e + SnF$_{4}$(AsH$_{3}$) → F + SnF$_{3}$(AsH$_{3}$)+ + 2e (dissociative ionization, gas phase) was studied in r²SCAN-D4//ωB97X-D3(BJ) (remark: not checked against measurements), where its 0 K thermochemical threshold energy equals 12.41 eV.
Within r²SCAN-D4//ωB97X-D3(BJ), the gas-phase dissociative electron attachment e⁻ + SiH2(OiPr) → SiH2⁻ + OiPr (remark: not checked against measurements) is found to have a 0 K thermochemical threshold energy of 2.54 eV.
Within B2GP-PLYP-D3(BJ)//ωB97X-D3(BJ), the gas-phase dissociative electron attachment e⁻ + Al(NEtMe)3 → Al(NEtMe)2 + NEtMe⁻ (remark: not checked against measurements) is found to have a 0 K thermochemical threshold energy of 3.36 eV.
Within r²SCAN-D4//ωB97X-D3(BJ), the gas-phase ion-pair formation e⁻ + AlH(NEtMe2) → AlH⁻ + NEtMe2⁺ + e⁻ (remark: not checked against measurements) is found to have a 0 K thermochemical threshold energy of 7.71 eV.
the gas-phase ion-pair formation e⁻ + SnH2(NHMe2) → SnH2⁻ + HNMe2⁺ + e⁻ was studied in B2GP-PLYP-D3(BJ)//ωB97X-D3(BJ) (remark: not checked against measurements), where its 0 K thermochemical threshold energy equals 8.15 eV.
the gas-phase dissociative electron attachment e⁻ + GaH(OMe)2 → GaH(OMe)⁻ + OCH3 was studied in ωB97M-V//ωB97X-D3(BJ) (remark: not checked against measurements), where its 0 K thermochemical threshold energy equals 2.25 eV.
Within r²SCAN-D4//ωB97X-D3(BJ), the gas-phase dissociative electron attachment e⁻ + RhCp(CO)(CNMe) → RhCp(CO) + CNMe⁻ (as loosely held pieces) (CNMe: methyl isocyanide) (remark: not checked against measurements; a ground state's spin is unsure) is found to have a 0 K thermochemical threshold energy of 2.69 eV.
Within r²SCAN-D4//ωB97X-D3(BJ), the gas-phase ion-pair formation e⁻ + Hthd → (CH3)2CC(OH)CHC(O)C(CH3)3⁺ (rearranged) + CH3⁻ + e⁻ (parent molecule: 2,2,6,6-tetramethyl-3,5-heptanedione (enol)) (remark: not checked against measurements) is found to have a 0 K thermochemical threshold energy of 8.75 eV.
Within PBE0-D3(BJ)//ωB97X-D3(BJ), the gas-phase dissociative electron attachment e⁻ + Zr(NMe2)2(OH)2 → Zr(NMe2)2(OH)⁻ + OH (remark: not checked against measurements) is found to have a 0 K thermochemical threshold energy of 5.11 eV.
the gas-phase dissociative electron attachment e⁻ + SiMe3(NHSiMe3) → SiMe3⁻ + NHSiMe3 was studied in ωB97M-V//ωB97X-D3(BJ) (remark: not checked against measurements), where its 0 K thermochemical threshold energy equals 4.11 eV.
Within PBE0-D3(BJ)//ωB97X-D3(BJ), the gas-phase dissociative ionization e⁻ + Hthd → (CH3)3CCCHC(O)C(CH3)3 + OH⁺ + 2 e⁻ (parent molecule: 2,2,6,6-tetramethyl-3,5-heptanedione (enol)) is found to have a 0 K thermochemical threshold energy of 18.06 eV.
e + PH$_{2}$(NCO) → H + PH(NCO)+ + 2e (dissociative ionization, gas phase) was studied in B2GP-PLYP-D3(BJ)//ωB97X-D3(BJ) (remark: not checked against measurements), where its 0 K thermochemical threshold energy equals 11.68 eV.
Within B2GP-PLYP-D3(BJ)//ωB97X-D3(BJ), the electron-induced loss of a singly charged chlorine cation from gas-phase HfCl(NH$_{2}$)$_{2}$ leaving neutral Hf(NH$_{2}$)$_{2}$ and 2 free electrons (remark: not checked against measurements; the spin-orbit correction may lower a closed shell slightly too much) is found to have a 0 K thermochemical threshold energy of 18.10 eV.
Within ωB97M-V//ωB97X-D3(BJ), the gas-phase dissociative ionization e⁻ + BH(OiPr) → B(OiPr)⁺ + H + 2 e⁻ (remark: not checked against measurements) is found to have a 0 K thermochemical threshold energy of 10.87 eV.
the gas-phase reaction e + SiH$_{3}$(CF$_{3}$) → SiH$_{2}$(CF$_{3}$)⁺ + H + 2e with rearrangement of the fragment ion was studied in CCSD(T)//ωB97X-D3(BJ) (remark: not checked against measurements), where its 0 K thermochemical threshold energy equals 10.61 eV.
the gas-phase dissociative ionization e⁻ + ZnEt(OH) → Zn(OH)⁺ + C2H5 + 2 e⁻ was studied in CCSD(T)//ωB97X-D3(BJ) (remark: not checked against measurements), where its 0 K thermochemical threshold energy equals 11.72 eV.
the electron-induced loss of a singly charged chlorine cation from gas-phase MnCl$_{3}$ leaving neutral MnCl$_{2}$ and 2 free electrons was studied in CCSD(T)//ωB97X-D3(BJ) (remark: not checked against measurements), where its 0 K thermochemical threshold energy equals 14.41 eV.
the gas-phase dissociative electron attachment e⁻ + GaMe2(SiH3) → GaMe2⁻ + SiH3 was studied in ωB97M-V//ωB97X-D3(BJ) (remark: not checked against measurements), where its 0 K thermochemical threshold energy equals 1.99 eV.
Within PBE0-D3(BJ)//ωB97X-D3(BJ), the gas-phase dissociative ionization e⁻ + Ni(C2Me2)(CO)3 → Ni(C2Me2)(CO)2 + CO⁺ + 2 e⁻ (C2Me2: 2-butyne) (remark: not checked against measurements) is found to have a 0 K thermochemical threshold energy of 14.41 eV.
Within B2GP-PLYP-D3(BJ)//ωB97X-D3(BJ), the gas-phase ion-pair formation e⁻ + Hf(CH2Ph)Cl3 → HfCl3⁻ + CH2Ph⁺ + e⁻ (remark: not checked against measurements) is found to have a 0 K thermochemical threshold energy of 8.94 eV.
Within ωB97M-V//ωB97X-D3(BJ), the gas-phase dissociative ionization e⁻ + ZrCl3(acac) → ZrCl2(acac) + Cl⁺ + 2 e⁻ (acac: acetylacetonato) (remark: not checked against measurements) is found to have a 0 K thermochemical threshold energy of 17.30 eV.
the gas-phase dissociative ionization e⁻ + GaH2(OH) → GaH(OH) + H⁺ + 2 e⁻ was studied in PBE0-D3(BJ)//ωB97X-D3(BJ) (remark: not checked against measurements), where its 0 K thermochemical threshold energy equals 16.84 eV.
dissociative electron attachment to gas-phase LaCl$_{3}$(OH$_{2}$) yielding Cl⁻ and LaCl$_{2}$(OH$_{2}$) was studied in ωB97M-V//ωB97X-D3(BJ) (remark: not checked against measurements), where its 0 K thermochemical threshold energy equals 2.01 eV.
Within r²SCAN-D4//ωB97X-D3(BJ), the gas-phase ion-pair formation e⁻ + AlH2Me → AlHMe⁺ + H⁻ + e⁻ (remark: not checked against measurements) is found to have a 0 K thermochemical threshold energy of 9.49 eV.